Simulation summary

## bare α-Al2O3(0001), F atom (bonded to C, and to Al of the surface) of intact adsorbed CHF3, coverage 0.73 per nm²
HSE06 ΔSCF on r²SCAN+rVV10 geometries results
remark: its lab check passed, but had no case like this
F 1s core-electron binding energy (CEBE) from the adsorbate-free substrate's vacuum level on a scale anchored to one measured line: 694.11 eV

## Si(100)-(2×1):H with one H per dimer atom, reaction Si-H* + GeH4 → Si-GeH3* + H2, 1.18 nm² cell, gas at 10 Pa
transition-state theory on rev-vdW-DF2//r²SCAN+rVV10 results
remark: this method missed its lab check on sticking probabilities; a lower path may exist; with estimated vibrations
lg(k/s⁻¹) for the reaction starting from the adsorbed state, 250 °C: -7.5

## TiCpNCl3 adsorbed on N/Ti-terminated TiN(100)
rev-vdW-DF2 results
net QTAIM charge on the adsorbate: -1.67 e
adsorption-induced work function change at a coverage of one adsorbate per 1.34 nm²: 0.86 eV
highest harmonic vibrational frequency of the adsorbate: 3169 cm⁻¹

## otherwise unpassivated GaN(10-10) surface, reaction H* + H* → H2(g) (recombinative desorption) at two bonded surface atoms (Al-H and N-H), 1.32 nm² cell
transition-state theory on HSE06-D3(BJ)//r²SCAN+rVV10 results
remark: r2SCAN+rVV10 missed its lab check on barriers
log₁₀ of the first-order rate constant for barrier crossing at 700 °C, in s⁻¹: 3.5
log₁₀ of the first-order rate constant for barrier crossing at 900 °C, in s⁻¹: 5.2
log₁₀ of the first-order rate constant for barrier crossing at 1100 °C, in s⁻¹: 6.4

## fluorinated bixbyite In2O3(111), with 3.4 F per nm², reaction In* + 3 F* + HI(g) → In vacancy + InF2I(g) + HF(g) at a top In atom (originally bonded to 3 O and 3 F), 1.78 nm² cell
r²SCAN+rVV10 results
remark: this method missed its lab check on which materials etch
overall reaction energy per removed atom: 5.59 eV

## orthorhombic TiSi (titanium monosilicide) (Pnma, #62), bound C–vacancy pair, with the vacancy on the Ti site,, C next to 2 Si and 3 Ti
r2SCAN results
remark: not checked against measurements
vacancy trapping energy of interstitial carbon neglecting zero-point energy (positive when trapping is favorable): 0.50 eV
interstitial C–vacancy binding energy including zero-point energy (positive = attractive): 0.50 eV

## H2* on Mo(110) with C5H5 preadsorbed at 2.3 nm⁻², 1.75 nm² cell
rev-vdW-DF2 results
remark: this method missed its lab check on clean surfaces; an adsorbed state may be short-lived
adsorption energy (negative values indicate binding): -0.45 eV

## reaction Rh(hfac)(CO)2* + O* → Rh(CO)2* + CF3C(O)2CHC(CF3)O* on Rh(211), hfac: hexafluoroacetylacetonate
rev-vdW-DF2 results
remark: this method puts whole depositions too far uphill
reaction energy relative to isolated adsorbed species, without coadsorbate interactions: 0.34 eV

## Mo vacancy near the interface of h-BN on monolayer MoS2, 3.1 Å into the monolayer MoS2 from interface 2, at a site bonded to 6 S
r²SCAN+rVV10 results
remark: one site in one model; one charge is only metastable; the carrier is trapped on other atoms nearby; not converged with the cell's size; a broken-symmetry spin state; the same calculation in HSE06 missed its lab check
thermodynamic charge transition level ε(+2/+1) relative to the valence band maximum of monolayer MoS2: -0.21 eV

## silanol-terminated SiO2(101) in the α-cristobalite structure, αOH = 4.9 OH/nm² (single silanols only), reaction O-HfCl2(OH)* + H2O → O-HfCl(OH)2* + HCl (co-reactant's ligand exchange; following O-H* + HfCl4 → O-HfCl3* + HCl and then O-HfCl3* + H2O → O-HfCl2(OH)* + HCl; the grafted Hf is bonded to one O and one OH of the surface), 1.63 nm² cell
ωB97M-V//r²SCAN+rVV10 results
remark: r2SCAN+rVV10 missed its lab check on barriers
Ea (relative to the adsorbed state): 1.00 eV
apparent barrier referenced to separated reactants: 0.19 eV
energy barrier of the reverse surface reaction, from adsorbed products: 0.16 eV
effective energy barrier including the desorption step (largest climb from any state to any later state): 1.10 eV

## gas-phase electron-impact dissociative ionization e + RuOBr2 → RuOBr⁺ + Br + 2e
B2GP-PLYP-D3(BJ)//ωB97X-D3(BJ) results
remark: not checked against measurements; a ground state's spin is unsure
thermodynamic threshold energy at 0 K: 12.01 eV

## m-zirconium(IV) oxide, H at an interstitial site next to a Ta-for-Zr substitution, charge 0, C1 symmetry, local vibrational mode: the 2nd highest of 3
PBEsol at r²SCAN's lattice results
harmonic vibrational frequency: 1208 cm⁻¹

## gas-phase protolysis Si(CH3)3(N(CH3)2) + CH3OH → Si(CH3)3(OCH3) + HN(CH3)2
PW6B95-D3(BJ)//ωB97X-D3(BJ) results
remark: the same calculation in ωB97M-V missed its lab check on activation energies
activation enthalpy ΔH‡ at 298 K for the singlet pathway from isolated reactants: 73.8 kJ mol⁻¹

## AbC AcB-stacked antiparallel bilayer PtS2, at -4% biaxial strain, sites lettered from the bottom, anions in capitals
optB86b-vdW results
remark: not checked against measurements
out-of-plane potential difference (top minus bottom, in vacuum): 87.8 mV
ω_shear (rigid layers): 18.1 cm⁻¹
interlayer breathing mode of rigid layers: 27.4 cm⁻¹
mean on-site electrostatic potential of the top layer with respect to that of the bottom layer: 80.3 mV

## wurtzite GaN (P63mc), Ge on Ga's site next to O on N's site, in its lowest form at each charge
DD-r²SCAN results
remark: the pair may not be bound; its two charges lie on unlike sites or axes; not checked against measurements
(0/+2) level relative to the valence band maximum: 2.88 eV
pressure coefficient of ε(+2/0) − EV: 10 meV/GPa
shift per unit pressure of the (+2/0) trap depth measured from the conduction band edge, EC − ET: 27 meV/GPa

## amorphous Ga2O3, one H2 molecule, at one cell's lowest site, centred 2.41 Å from the nearest atom of the undisturbed glass, closest contact H to O 2.16 Å
r²SCAN on r²SCAN+rVV10 geometries results
remark: not checked against measurements; a learned potential made the glass; for the intact gas, which may also react with the glass
dissolution energy (referenced to the free gas, negative if favorable): 0.19 eV